DFT results

[HSE06] BaHfSi3S9 [P-6c2]: theoretical least direct gap = 2.71 eV, theoretical band gap with spin-orbit coupling = 2.54 eV
[r²SCANh] Mg8MoSn7Sb15Te [P1]: energy of formation = -0.17 eV per atom
[r²SCAN+rVV10] HgBi2O4 [C2/m, No. 12]: shear modulus = 20 GPa, Young's modulus = 54 GPa
[r²SCAN+rVV10] (101)-oriented NiTe3 surface [Pnnm, No. 58], NSP calculation: work function = 4.86 eV